Computed values

DFT (r2SCAN) gives monoclinic Au₂GaSr₂ [C2/c, #15] (remark: metallic, and in good metals electrons carry most of the heat) a bulk modulus divided by modulus of rigidity of 2.95, a longitudinal wave speed cL of 2.93 km/s, a shear-wave speed cs of 1.41 km/s, an average sound velocity of 1.59 km/s, a Debye temperature θD of 160 K and a glass limit of κ_lat of 0.37 W m⁻¹ K⁻¹.

DFT (r2SCAN) predicts that Ta2Mn3Ge [P63/mmc] (remark: metallic, and in good metals electrons carry most of the heat) has a bulk modulus divided by modulus of rigidity of 1.52, a longitudinal wave speed cL of 5.34 km/s, a shear-wave speed cs of 3.16 km/s, an average sound velocity of 3.50 km/s, a Debye temperature θD of 433 K and a glass limit of κ_lat of 1.1 W m⁻¹ K⁻¹.

DFT (r2SCAN) gives orthorhombic LiClO₄ (lithium perchlorate) [Pnma, #62] a bulk modulus divided by modulus of rigidity of 1.67, a longitudinal wave speed cL of 4.66 km/s, a shear-wave speed cs of 2.69 km/s, an average sound velocity of 2.98 km/s, a Debye temperature θD of 390 K and a glass limit of κ_lat of 1.1 W m⁻¹ K⁻¹.

DFT (r2SCAN) gives orthorhombic MoPd₆Ti [Pmm2, #25] (remark: metallic, and in good metals electrons carry most of the heat) a bulk modulus divided by modulus of rigidity of 3.04, a longitudinal wave speed cL of 5.25 km/s, a shear-wave speed cs of 2.51 km/s, an average sound velocity of 2.83 km/s, a Debye temperature θD of 343 K and a glass limit of κ_lat of 0.95 W m⁻¹ K⁻¹.

r²SCAN+rVV10 gives CoSbSe3 [Pnma] a bulk modulus divided by modulus of rigidity of 1.60, a longitudinal wave speed cL of 3.76 km/s, a shear-wave speed cs of 2.19 km/s, an average sound velocity of 2.43 km/s, a Debye temperature θD of 261 K and a glass limit of κ_lat of 0.59 W m⁻¹ K⁻¹.

r²SCAN+rVV10 predicts that CaLa2YSb4 [P2/m] (remark: metallic, and in good metals electrons carry most of the heat) has a bulk modulus divided by modulus of rigidity of 2.33, a longitudinal wave speed cL of 3.86 km/s, a shear-wave speed cs of 2.02 km/s, an average sound velocity of 2.26 km/s, a Debye temperature θD of 210 K and a glass limit of κ_lat of 0.43 W m⁻¹ K⁻¹.

DFT (r2SCAN) predicts that SrNiRhAs2 [P4/nmm] (remark: metallic, and in good metals electrons carry most of the heat) has a bulk modulus divided by modulus of rigidity of 2.19, a longitudinal wave speed cL of 4.89 km/s, a shear-wave speed cs of 2.60 km/s, an average sound velocity of 2.91 km/s, a Debye temperature θD of 332 K and a glass limit of κ_lat of 0.83 W m⁻¹ K⁻¹.

DFT (r2SCAN) gives C15 Mg₂Nd (remark: metallic, and in good metals electrons carry most of the heat) a bulk modulus divided by modulus of rigidity of 1.93, a longitudinal wave speed cL of 4.18 km/s, a shear-wave speed cs of 2.31 km/s, an average sound velocity of 2.58 km/s, a Debye temperature θD of 255 K and a glass limit of κ_lat of 0.54 W m⁻¹ K⁻¹.